Simulation summary

HSE06 ΔSCF on r2SCAN+rVV10 geometries predicts that the (101) facet of SiO2 in the α-cristobalite phase capped with 4.9 F per nm² (remark: its lab check passed, but had no case like this) has a core-level Si 2p3/2 binding energy (interior line, about 4 Å deep, from the vacuum level, calibrated to one measured line) of 109.84 eV and a core-level O 1s binding energy (interior line, about 4 Å deep, from the vacuum level, calibrated to one measured line) of 538.97 eV.

HSE06 ΔSCF on r2SCAN+rVV10 geometries predicts that a surface Si atom (bonded to 3 Si, and to Al of the adsorbate; level with the adsorbate-free surface's top heavy atom) beside the adsorbed product of the step Si-H* + AlMe3 → Si-AlMe2* + CH4 on Si(100)-(2×1) with the dangling bond of every dimer atom saturated by one H (0.85 nm⁻² coverage) (remark: its lab check passed, but had no case like this; the product may have lower forms) has a core-level Si 2p3/2 binding energy (from the vacuum level of the adsorbate-free surface, calibrated to one measured line) of 103.72 eV and a core-level Si 2p3/2 binding-energy shift (relative to the substrate's own line) of -0.19 eV.